{"formula": "monoclinic La2In3Al2", "sg": "C2/m, No. 12", "xc": "r²SCAN", "spectral reflectance R(λ) at 450 nm [%]": 60, "spectral reflectance R(λ) at 550 nm [%]": 61, "spectral reflectance R(λ) at 633 nm [%]": 60, "spectral reflectance R(λ) at 650 nm [%]": 60}
{"formula": "tetragonal CaIr2Ge2", "sg": "P4/nmm, No. 129", "xc": "r²SCAN", "spectral reflectance R(λ) at 450 nm [%]": 49, "spectral reflectance R(λ) at 550 nm [%]": 52, "spectral reflectance R(λ) at 633 nm [%]": 60, "spectral reflectance R(λ) at 650 nm [%]": 59}
{"formula": "ZrPd5Au6", "sg": "Immm", "xc": "r²SCAN", "spectral reflectance R(λ) at 450 nm [%]": 57, "spectral reflectance R(λ) at 550 nm [%]": 56, "spectral reflectance R(λ) at 633 nm [%]": 61, "spectral reflectance R(λ) at 650 nm [%]": 61}
{"formula": "tetragonal MgRuGa5", "sg": "P4/mmm, No. 123", "xc": "r²SCAN", "spectral reflectance R(λ) at 450 nm [%]": 50, "spectral reflectance R(λ) at 550 nm [%]": 62, "spectral reflectance R(λ) at 633 nm [%]": 62, "spectral reflectance R(λ) at 650 nm [%]": 61}
{"formula": "cubic Na15Sn4", "sg": "I-43d, No. 220", "xc": "r²SCAN", "spectral reflectance R(λ) at 450 nm [%]": 46, "spectral reflectance R(λ) at 550 nm [%]": 52, "spectral reflectance R(λ) at 633 nm [%]": 49, "spectral reflectance R(λ) at 650 nm [%]": 49}
{"formula": "tetragonal Co5Ge7", "sg": "I4mm, No. 107", "xc": "r²SCAN", "spectral reflectance R(λ) at 450 nm [%]": 46, "spectral reflectance R(λ) at 550 nm [%]": 47, "spectral reflectance R(λ) at 633 nm [%]": 48, "spectral reflectance R(λ) at 650 nm [%]": 48}
{"formula": "Mg3CuAg4", "sg": "I4/mmm", "xc": "r²SCAN", "spectral reflectance R(λ) at 450 nm [%]": 69, "spectral reflectance R(λ) at 550 nm [%]": 59, "spectral reflectance R(λ) at 633 nm [%]": 83, "spectral reflectance R(λ) at 650 nm [%]": 86}
{"formula": "Ca2YAg3", "sg": "P4/mmm", "xc": "r²SCAN", "spectral reflectance R(λ) at 450 nm [%]": 43, "spectral reflectance R(λ) at 550 nm [%]": 54, "spectral reflectance R(λ) at 633 nm [%]": 55, "spectral reflectance R(λ) at 650 nm [%]": 58}